DFT results

ωB97X-D3(BJ) run on gaseous Si(GeH3)(NMe2)3, name: tris(dimethylamino)(germyl)silane finished: Hirshfeld charge on the Si atom = 0.36 e, Hirshfeld charge on the germyl ligand = -0.09 e, Hirshfeld charge on each dimethylamido ligand = -0.09 e